Computed values

HISS gives Re on Zr's site in monoclinic ZrO2 [P21/c] (net spin 2 μB at charge -1 and 1 μB at charge -2, in a metastable form at charge -1) (remark: one charge is never the lowest (negative U); the spin is unsure; a lower electronic state was found; the carrier changes its orbital on the way; such barriers missed their lab check, and real ones can be far lower) a Marcus electron-capture barrier, q = -1 of 0.14 eV.
r²SCAN+rVV10 predicts that H2 adsorbed on a full inhibitor layer of benzenethiol (bound by PhSH + OH* → C6H5S* + H2O; 2.7 per nm²) on amorphous Al2O3 with 7.2 OH/nm² (slab cell with a surface area of 1.11 nm²) (remark: includes a surface proton's move; one patch of a glass that a learned potential made; the reference surface relaxed to a lower form; the slab has a lower form) has a μ_cell(after adsorption) − μ_cell(before adsorption), positive for the positive end outward of 0.11 e Å, a zero-point correction to the adsorption energy, ΔE_ZPE of 0.08 eV and a ΔS_ads (harmonic, 250 °C, 1 bar) of -93 J/(mol K).
HSE06 ΔSCF on r²SCAN+rVV10 geometries predicts that a C atom (bonded to 3 H and N, and to Hf of the surface) of intact adsorbed HfCp(NMe2)3 on clean monoclinic HfO2(-111) surface (0.76 nm⁻² coverage) (remark: not checked against measurements) has a C 1s core-level shift relative to C bonded to 3 H and one N in gas-phase CpHf(NMe2)3 of 0.25 eV.
ωB97M-V//ωB97X-D3(BJ) gives gaseous BH3(NMe3) (name: trihydrido(trimethylamine)boron) (remark: not checked against measurements) a vertical ionisation energy (VIE) of 10.28 eV and an adiabatic IE of 8.75 eV.
hybrid DFT (HSE06) gives interstitial Co in wurtzite GaN [P63mc] (in its lowest form at each charge) (remark: not checked against measurements) a lowest principal value of the elastic dipole tensor for q = +1, EF = E_VBM (positive = expansive) of 7.4 eV, a median eigenvalue of Pij for q = +1 and EF = Ev (positive = lattice expansion) of 14.5 eV and a largest eigenvalue of the defect force-dipole tensor at charge +1, with the Fermi level at the valence band edge (positive when the defect expands the lattice) of 14.5 eV.
HSE06 on r²SCAN+rVV10 geometries predicts that polar orthorhombic (Pca21) ZrO2 with Sc on 6.25% of the cation sites and compensating vacancies on 1.56% of the O sites ((111) film at +3% biaxial strain, one quasi-random Zr30Sc2O63 cell, uniform polarization reversal with oxygen crossing the cation planes, through Pbcm) (remark: not checked against measurements; the polar phase is strongly distorted) has a transition-state energy for polarization switching, relative to the initial polar state of 187.5 meV per formula unit.
rev-vdW-DF2 predicts that Mo(110) with adsorbed CCCHCHCC (remark: this method missed its lab check) has a ΔEf [CH4(g)/H2(g) reference] of 4.94 eV.
LAK + Boltzmann transport with a constant mean free path predicts that monoclinic CoSb2 [P2_1/c, no. 14] (r2SCAN cell and atomic positions, with c > a > b) (remark: the same calculation in r2SCAN missed its lab check; its Fermi surface is small, so slight doping could change this greatly) has an apparent carrier concentration from the magnitude of the mean Hall coefficient at 295 K of 0.0810 ×10²² cm⁻³ and a μH/λ at 295 K (mean free path λ in nm) of 4.81 cm² V⁻¹ s⁻¹.
B2GP-PLYP-D3(BJ)//ωB97X-D3(BJ) predicts that the splitting of a free SeF3 molecule into neutral SeF2 and F fragments (remark: not checked against measurements) has a D_0 of 2.65 eV.
ωB97M-V//ωB97X-D3(BJ) gives the gas-phase dissociative ionization e⁻ + GaMe2(OCH2CF3) → GaMe2 + OCH2CF3⁺ (rearranged) + 2 e⁻ (remark: not checked against measurements) a thermochemical threshold at 0 K of 12.08 eV.
DFT (r2SCAN) predicts that a Zn atom (neighbours O at 1.97, 1.98, 1.99 and 2.09 Å; nearest metal Zn at 2.89 Å; 4.09 Å from the defect) at interstitial H (charge 0; as H on metal; nearest metals Zn at 1.7 Å, Ga at 3.0 Å, Zn at 3.4 Å, In at 3.4 Å and In at 3.5 Å) in amorphous mixed oxide of indium, gallium and zinc in the atomic proportions 2:1:2 (remark: a learned potential made the glass; the structure isn't a minimum in HSE06; the isotropic part lacks core polarization; this form is never the stable one in HSE06) has a ⁶⁷Zn Fermi contact coupling constant of -2.6 MHz, a smallest-magnitude principal component of the zinc-67 hyperfine interaction of -1.5 MHz, a ⁶⁷Zn hyperfine coupling Ayy (intermediate-magnitude principal value) of -2.6 MHz and a largest-magnitude principal value of the ⁶⁷Zn hyperfine tensor of -3.7 MHz.
DFT (r2SCAN) gives an O atom (bonded to 1 In and 2 Ga; 2.96 Å from the defect) at interstitial H (charge -1; as a hydroxyl; nearest metals Zn at 2.4 Å, Zn at 2.5 Å, Zn at 2.6 Å, In at 2.8 Å and Zn at 3.1 Å) in amorphous mixed oxide of indium, gallium and zinc in the atomic proportions 1:1:2 (remark: such values missed their lab check; a learned potential made the glass; it may ionize in a larger cell; metals trap two of the electrons, and in HSE06 such forms are almost never as stable as charge +1) an oxygen-17 quadrupolar coupling C_Q of 5.37 MHz and an asymmetry parameter η of the electric field gradient tensor of 0.28.
scalar-relativistic ωB97M-V predicts that the N–Lu pair (neutral atoms, isolated) (collision: head-on, energy: CM frame, electronic state: lowest found) (remark: not checked against measurements) has an apsis of the collision at 1000 eV of 0.4536 Å and an apsis of the collision at 3000 eV of 0.3053 Å.
r²SCAN+rVV10 gives H2S on the bare copper (100) surface (0.99 intact molecules per nm²) (remark: this method missed its lab check) an adsorption energy E_ads (negative = exothermic) of -0.67 eV.
rev-vdW-DF2 predicts that the reaction SiF* → F* + Si* on Mo/Si-terminated tetragonal MoSi2(110) (remark: this method missed its lab check) has a forward barrier Ea,fwd, referenced to the adsorbed reactant of 0.73 eV.
HSE06-D3(BJ)//r²SCAN+rVV10 gives the ligand transfer F* + Si(CH3)3(NMe2) → NMe2* + SiF(CH3)3, which hands NMe2 to a top Zn atom (originally bonded to 4 F and 1 O) on fluorinated wz-ZnO(10-10), 11.9 F nm⁻² (A = 1.34 nm² per surface cell) (remark: r2SCAN+rVV10 missed its lab check on barriers; a higher saddle may lie on the way; a spin crossing wasn't calculated; its electronic state is in doubt; the barrier may be largely the molecule's release from another site; the path was followed in a higher electronic state; the surface is metastable, as it has a lower form) a reverse barrier from the adsorbed products of 0.24 eV.
DFT-PBEsol predicts that the band of the Si-O stretch of OH bonded to Si (mixed with the bend of OH bonded to Si; motion of the slab's own bonds; 4 modes per cell) at the reacting site before the step O-H* + Hf(NEtMe)4 → O-Hf(NEtMe)3* + HNEtMe on Q³ α-cristobalite SiO2(101) surface (4.9 SiOH nm⁻²) (A_cell = 1.6 nm²) has an average bond length for the stretching mode of 1.641 Å.
B2GP-PLYP-D3(BJ)//ωB97X-D3(BJ) gives the gas-phase ion-pair formation e⁻ + Si(nPr)Cl3 → Si(nPr)Cl2⁺ + Cl⁻ + e⁻ (remark: not checked against measurements) a thermochemical threshold at 0 K of 8.22 eV.
DFT-PBEsol gives Sr-doped rock-salt MgO (2 Sr replacing Mg in 16 formula units) (one quasi-random cell, stress-free, space group Fmmm) (remark: not checked against measurements) a lowest zone-centre optical mode frequency (32-atom cell, LO–TO splitting neglected) of 138 cm^-1 and a maximum optical phonon frequency at Γ (32-atom cell, LO–TO splitting neglected) of 622 cm^-1.
PBEsol + Boltzmann transport with a constant relaxation time gives NiSi [Pmmn, no. 59] (r²SCAN geometry, a < b < c setting) (remark: the same calculation in r2SCAN missed its lab check on Hall coefficients for a constant mean free path; the mean Hall coefficient's sign depends on the scattering that is assumed) an ordinary Hall coefficient R0 at 295 K in a weak field parallel to a (negative for electron-like carriers) of 2.43 ×10⁻¹⁰ m³/C, an ordinary RH (B ∥ b, B → 0, 295 K) of -0.849 ×10⁻¹⁰ m³/C, a low-field ordinary Hall coefficient RH at 295 K for B ∥ c of 1.49 ×10⁻¹⁰ m³/C and an ordinary Hall effect (OHE) coefficient averaged over orientations at 295 K (weak field, negative for electrons) of 1.02 ×10⁻¹⁰ m³/C.
LAK on r²SCAN geometries predicts that an In atom (neighbours O at 2.07, 2.08, 2.10, 2.14 and 2.26 Å; nearest metal Zn at 2.96 Å; 5.43 Å from the defect) at an O vacancy holding one H (charge 0; as H on metal; the missing O was bonded to 1 In and 3 Zn; nearest metals Zn at 1.7 Å, Zn at 1.9 Å, Zn at 2.6 Å, In at 2.7 Å and Ga at 3.2 Å) in InGaZnO4 with an amorphous structure (remark: not checked against measurements; a learned potential made the glass; the isotropic part lacks core polarization; this form is never the stable one in HSE06) has a Fermi contact term for ¹¹⁵In of 99.0 MHz, an A_min(¹¹⁵In) (hyperfine principal value of smallest magnitude) of 97.0 MHz, a ¹¹⁵In hyperfine coupling tensor principal component (intermediate in magnitude) of 97.0 MHz and a ¹¹⁵In hyperfine coupling tensor principal component (largest in magnitude) of 102 MHz.
B2GP-PLYP-D3(BJ)//ωB97X-D3(BJ) predicts that the gas-phase dissociative ionization e⁻ + Ni(O2CH) → Ni⁺ + O2CH + 2 e⁻ (remark: not checked against measurements) has a thermochemical threshold at 0 K of 11.87 eV.
hybrid DFT (HSE06) predicts that a Si atom (bonded to 4 Si at 2.34 to 2.36 Å; 2.6 Å from the defect's centre; 7.8 Å into the Si from the interface) at interstitial H (charge -1; 8.1 Å into the Si from the interface) in a stack of Si(001) with an overlayer of Si3N4 (remark: one small model of the interface) has an IAO-derived net atomic charge q(Si) in the ground state of -0.01 e.
LAK on r²SCAN geometries gives an O atom (of a hydroxyl; neighbours Ga at 1.87 Å (which has 5 O), In at 2.18 Å (6 O); H at 0.984 Å; 0.98 Å from the defect) at interstitial H (charge +1; as a hydroxyl; nearest metals Ga at 2.5 Å, Ga at 2.6 Å, In at 2.7 Å, Ga at 2.7 Å and In at 2.9 Å) in a-In-Ga-O (cation ratio In:Ga = 1:2) (remark: such values missed their lab check; a learned potential made the glass; includes a lasting rearrangement of the glass) an oxygen-17 quadrupolar coupling C_Q of 6.33 MHz and an asymmetry parameter η of the electric field gradient tensor of 0.47.